Computed values

Sn2Pb2Rb3Cs (space group Pm, monoclinic)
functional: PET-OMAD-S (machine-learned potential)
V/N: 42 Å^3/atom

BiYbO4 (space group I4_1/amd, tetragonal), in the YbVO4 lattice
functional: HLE17
remark: 4f levels left out
directionally averaged hole effective mass (harmonic mean): 0.455 mₑ

NiV11 (space group Immm, orthorhombic)
functional: AM05
calculated band gap Eg: 0.0 eV

SnK2Cl4I2 (space group I4/mmm, tetragonal)
functional: HSE
reflectivity at 589 nm: 9.334 %
refractive index n (λ = 589 nm): 1.880
k (589 nm): 0.000
refractive index n (λ = 193 nm): 2.659
k (193 nm): 0.653